Calculated properties

formula & space group & case & method & remark & result \\
\hline
otherwise H-terminated 4H-SiC(000$\bar{1}$) with bilayer steps & - & reaction H(g) + CH3* → CH2* + H2(g) (abstraction by a radical) at a surface Si atom at a step's edge, H on an adjacent Si, 2.62 nm² surface cell & transition-state theory on ωB97M-V//r2SCAN+rVV10 & r2SCAN+rVV10 missed its lab check on barriers; a barrierless path may exist & log10 of the rate of crossing the barrier in s⁻¹ (from the gas at 1 Torr, per free site, 1100 °C) 4.1; log10 of the rate of crossing the barrier in s⁻¹ (from the gas at 1 Torr, per free site, 1350 °C) 4.3; log10 of the rate of crossing the barrier in s⁻¹ (from the gas at 1 Torr, per free site, 1600 °C) 4.5 \\
amorphous ternary oxide containing indium and gallium in a mole ratio of 3 to 1 & - & Ga atom (bonded to 4 O at 1.82 to 1.89 Å), quenched sample no. 3, free of defects & r2SCAN with semicore states & such values missed their lab check; a learned potential made the glass & quadrupole coupling C_Q of ⁷¹Ga 22.6 MHz \\
the reaction AlH(CH3)F* → AlHF* + CH3* on Al/Ir-terminated IrAl(110) & - & - & harmonic transition-state theory on rev-vdW-DF2 & this method missed its lab check on barriers & log10 of the reaction probability per collision from the gas (300 °C) 0.0 \\
bare Ru(0001) versus methylated amorphous SiO2 (a model of SiOCH), with 2.8 Si-CH3 and 1.4 OH per nm² & - & initial uptake of tricarbonyl(trimethylenemethane)ruthenium after the inhibitor acetylacetone (enol) (100 Pa; a layer with a one-molecule gap in each cell wherever it stays), precursor at 10 Pa & transition-state theory on optB88-vdW//r2SCAN+rVV10 (no better than guessing on published processes) & r2SCAN+rVV10 missed its lab check on sticking probabilities; first steps on ideal surfaces, not a film's selectivity; one patch of a glass that a learned potential made; the limits are for a further step that takes 1 s or no time; the slab may have a lower form; this approach missed its lab check on selectivity; uptake on Ru(0001) is rough; uptake on SiOCH may be too low & lower limit of log10 of the uptake rate on Ru(0001) over that on SiOCH (250 °C) 7.0; lower limit of log10 of the uptake rate on Ru(0001) over that on SiOCH (350 °C) 5.9; upper limit of log10 of the uptake rate on Ru(0001) over that on SiOCH (250 °C) 8.6; upper limit of log10 of the uptake rate on Ru(0001) over that on SiOCH (350 °C) 9.5 \\
rhombohedral Ga1 In1 O4 Zn1 & R3m, no. 160 & beryllium at the indium position, chemically ordered cell, 1E20 defects/cc, each of charge -1, Be relaxes away from the substitutional site, carrier scattering of phonons omitted & PBEsol (partly with r2SCAN force constants) + T-matrix and Boltzmann transport & the same calculation in r2SCAN missed its lab check on dopants that give free carriers; the defect's scattering is probably a little low; the real, disordered material conducts heat much less well & mean phonon-defect scattering rate (0.5 THz) 0.036 ns⁻¹; mean phonon-defect scattering rate (1 THz) 0.55 ns⁻¹; mean phonon-defect scattering rate (1.5 THz) 2.8 ns⁻¹; mean phonon-defect scattering rate (2 THz) 7.8 ns⁻¹; mean phonon-defect scattering rate (3 THz) 51 ns⁻¹; mean phonon-defect scattering rate (4 THz) 95 ns⁻¹ \\
gas-phase dissociation Cu(OAc)⁻ (rearranged) → Cu + OAc⁻ & - & - & ωB97M-V//ωB97X-D3(BJ) & not checked against measurements & dissociation energy at 0 K 1.37 eV \\
the reaction Ta(CH3)* + H* → Ta* + CH4* on Al-terminated Al3Ta(110) & - & - & harmonic transition-state theory on rev-vdW-DF2 & this method missed its lab check on barriers; the saddle is only one stage's, and another may be higher; DFT didn't follow the whole path & log10 of the backward rate constant in s⁻¹ (300 °C, per site at unit coverages) 7.2 \\
oxygen interstitial in an amorphous Al$_{2}$O$_{3}$ capacitor stack with Mo(110) electrodes & - & within the electrode, d = 3.3 Å from interface 1, 8.9×10¹³ cm^-2 & r2SCAN meta-GGA & one site in one model; not checked against measurements & formation energy at the electrode's Fermi level (against O2 molecules) -0.76 eV \\